Calculated properties

formula  case  functional  remark  result
perovskite phase of SrTiO3  film orientation: (111), biaxial strain: +0.5%, space group: Cc, No. 9  r2SCAN+rVV10  not checked against measurements; its symmetry isn't settled  average length of the bonds to strontium 2.748 Å; shortest Sr–X bond (X = any bonded atom) 2.633 Å; Sr effective coordination number 11.6; largest strontium shift from the ideal position 0.06 Å; average length of the bonds to titanium 1.950 Å; shortest Ti–X bond (X = any bonded atom) 1.907 Å
gas-phase dissociation V(NEtMe)4⁺ → V(NEtMe)3⁺ (rearranged) + NEtMe  -  ωB97M-V//ωB97X-D3(BJ)  not checked against measurements  energy change on dissociation at 0 K 2.67 eV
the gas-phase dissociative ionization e⁻ + MoCl2I → MoClI⁺ + Cl + 2 e⁻  -  B2GP-PLYP-D3(BJ)//ωB97X-D3(BJ)  not checked against measurements  thermodynamic energy threshold E_thr at 0 K 12.21 eV
aqueous-phase conversion of [Ga(H2O)6]³⁺ to [Ga(C3H6NO3)(H2O)4]²⁺ by uptake of C3H6NO3⁻ and loss of 2 H2O  ligand, in any protonation state: L-serinate  DLPNO-CCSD(T)/CBS//B3LYP-D4 plus ωB97M-V/SMD solvation with no outer waters  the same calculation in ωB97M-V/SMD missed its lab check; the method's mean absolute error on like measurements is 9.5 log units  common logarithm of the equilibrium binding constant at 25 °C 24.3
N on O's site in amorphous In-Ga oxide (In:Ga = 1:2)  at an O site originally bonded to Ga at 1.81 Å, Ga at 1.86 Å, In at 2.06 Å  r²SCAN  a learned potential made the glass; not checked against measurements, and a related check on crystals missed; one site in one model  (+/−) level relative to the valence band maximum 1.04 eV
perovskite phase of BaSnO3  coherently strained (001) film, biaxial ε_∥ = -2%, I4/mcm symmetry  PBEsol  not checked against measurements  lowest Γ-point optical phonon frequency (20-atom cell, no LO-TO splitting) 91 cm-1; ω_max(Γ) (optical modes, 20-atom cell, no LO-TO splitting) 759 cm-1
dissociation of adsorbed SiBrN(CH3)2 to adsorbed N(CH3)2 and SiBr on Si-terminated TiSi(210) (lattice constants b < c < a)  -  RPBE//rev-vdW-DF2  not checked against measurements  ΔE_r (each adsorbed species calculated separately) 0.50 eV
F2 adsorbate on the clean (111) surface of rhodium  coverage 1.01 per nm², reacted: split into 2 × F (on Rh), 1 F-F bond opened  rev-vdW-DF2  the same calculation in r2SCAN+rVV10 missed its lab check  reactive chemisorption energy, gas-phase reference (negative = exothermic) -5.19 eV
the gas-phase ion-pair formation e⁻ + AsEt → As⁻ + C2H5⁺ + e⁻  -  B2GP-PLYP-D3(BJ)//ωB97X-D3(BJ)  not checked against measurements  thermodynamic energy threshold E_thr at 0 K 9.57 eV
amorphous InGaZnO4 of low density (5.24 g/cm³)  O atom (bonded to 2 In and 1 Ga at 1.81 to 2.07 Å), defect-free, quenched sample 4  HSE06 on r2SCAN geometries  such values missed their lab check; a learned potential made the glass  nuclear quadrupole coupling constant C_Q of ¹⁷O 5.43 MHz
isolated neutral Be–Pb atom pair  lowest electronic state found, relative to the separated-atom limit  scalar-relativistic ωB97M-V  not checked against measurements; lacks spin-orbit coupling, which matters here  interaction potential at an internuclear distance of 0.8 Å 125.8 eV; interaction potential at an internuclear distance of 0.9 Å 80.09 eV; interaction potential at an internuclear distance of 1 Å 52.43 eV; interaction potential at an internuclear distance of 1.1 Å 35.04 eV; interaction potential at an internuclear distance of 1.2 Å 23.80 eV; interaction potential at an internuclear distance of 1.3 Å 16.30 eV
bare Ru(0001)  1-octanethiol adsorbed, 1.57 nm² cell  r2SCAN+rVV10  crowded by its periodic images  d_min(S_molecule–Ru_surface) 2.30 Å; adsorbate net charge from Bader analysis -0.07 e